Compound & Symmetry & System & Theory & Remark & Result \\
\hline
gaseous MoF2(OH) & - & name: difluoro(hydroxo)molybdenum & B2GP-PLYP-D3(BJ)//ωB97X-D3(BJ) & not checked against measurements; a ground state's spin is unsure; spin-contaminated & adiabatic electron affinity EA_ad 0.96 eV; anion vertical detachment energy 1.06 eV \\
cubic CaF$_{2}$ & Fm$\bar{3}$m & $\mathrm{O_{F}}$–$\mathrm{H_{i}}$ complex, in its lowest form at each charge & DFT (r2SCAN) & the pair may not be bound; not checked against measurements & minimum eigenvalue of the elastic dipole tensor P(q = +2), electron chemical potential at the VBM (positive for a defect that expands the host) 7.7 eV; middle eigenvalue of the elastic dipole tensor, charge state +2, E$_{F}$ at the valence band maximum (positive for lattice expansion) 8.6 eV; highest principal component of the elastic dipole tensor, P$_{max}$ (charge state +2, Fermi level at the valence band maximum, positive for expansion of the host) 11.1 eV \\
gas-phase reaction ScCl3(CO) → ScCl3 + CO & - & - & ωB97M(2)//PBE0-D3(BJ) & not checked against measurements & DH_298 (bond dissociation enthalpy) 67.9 kJ mol⁻¹ \\
Ga at the Σ5 (210)[001] symmetric tilt grain boundary in fcc Ag & - & most stable interstitial site, one solute atom per 0.75 nm² & DFT (r2SCAN) & this method missed its lab check & segregation energy ΔE$_{seg}$ from a bulk Ag substitutional site (negative if bound) -0.10 eV \\
otherwise clean Ge(001)-2×1 & - & reaction H* + H* → H2(g) (recombinative desorption) at neighbouring atoms of two dimers in one row (Ge-H and Si-H), 2.56 nm² cell & RPBE//r2SCAN+rVV10 & not checked against measurements & overall reaction energy, products separated 0.86 eV; pre-desorption reaction energy (to adsorbed products) 1.03 eV \\
gas-phase dissociation RhCp(CO)(py) → RhCp(py) + CO & - & py: pyridine & r2SCAN-D4//ωB97X-D3(BJ) & not checked against measurements & bond dissociation energy at 0 K 1.67 eV \\
Ga-As scission by HOAc (aqueous, GaAs modeled as the cluster Ga(OH)$_{2}$(H$_{2}$O)-AsH$_{2}$) & - & 3 further explicit waters, etchant at 1 mol/L, a path on which the metal first binds the new group & ωB97M-V/SMD//B3LYP-D4 & this method missed its lab check; a lower path may exist; the metal has fewer neighbors than in many solids, so may react far more easily than its film; the metal may hold too few waters; ωB97M-V's barriers on metals are below measured ones & Gibbs free energy barrier at 25 °C (largest rise from the reactants or any preceding minimum) 94.4 kJ mol⁻¹; log10(k$_{Eyring}$/s⁻¹) per bond at 25 °C with 1 mol/L etchant -3.7 \\
Zn grown pseudomorphically on Os(0001) & - & 1 monolayer & r2SCAN+rVV10 & - & surface work function 4.73 eV; nearest-neighbor distance from the first layer to substrate Os 2.70 Å; mean Bader charge per first-layer atom 0.14 e; unsigned Hirshfeld spin moment per atom in the outermost layer 0.00 Bohr magnetons \\
monoclinic ordered Hf$_{0.5}$Zr$_{0.5}$O$_{2}$ & Pc & point defect $\mathrm{Ga_{Hf}}$, polar orthorhombic phase, Hf and Zr in alternate (001) planes, charge -2, spin 1/2, about C1 symmetry, nucleus: Hf with 7 O at 2.01 to 2.28 Å, 3.57 Å from the atom with the most spin & DD-PBE0 on HSE06 geometries & this charge is never the stable one & Voronoi atomic spin population ρ 0.011 electrons \\
amorphous SiO$_{2}$ with a surface F density of 4.1 nm⁻² & - & reaction F* + HfCl4 → Cl* + HfFCl3, 1.45 nm² cell & HSE06-D3(BJ)//r2SCAN+rVV10 & r2SCAN+rVV10 missed its lab check on barriers; an unconfirmed saddle; one patch of a glass that a learned potential made; the slab has a lower form & E$_{TS}$ − E$_{IS}$, with the adsorbed state as initial state (IS) 1.00 eV; saddle-point energy relative to the isolated reactants 0.25 eV \\
adsorbate-free monoclinic HfO$_{2}$(001) surface & - & ordered monolayer of the carboxylic acid C19H38O2 (R-COOH → RCOO* + H*, R = octadecyl, H* on a surface anion), 3.79 molecules per nm², 1 per cell & rev-vdW-DF2 & this kind of calculation missed its lab check; such changes were mostly too negative; includes a rearrangement of the surface & ΔWF upon coating (vacuum-level offset, band bending not included) -1.79 eV \\
B3 AlSb & - & point defect $\mathrm{Sn_{Al}}$, charge +1, no free-carrier scattering, 1e20 defects/cm³ & HSE06 (partly with r2SCAN force constants) + T-matrix and Boltzmann transport & the same calculation in r2SCAN missed its lab check on dopants that give free carriers & mean rate of pure mass-difference scattering of phonons by defects at 0.5 THz 0.038 ns⁻¹; mean rate of pure mass-difference scattering of phonons by defects at 1 THz 1.0 ns⁻¹; mean rate of pure mass-difference scattering of phonons by defects at 1.5 THz 20 ns⁻¹; mean rate of pure mass-difference scattering of phonons by defects at 2 THz 36 ns⁻¹; mean rate of pure mass-difference scattering of phonons by defects at 3 THz 17 ns⁻¹ \\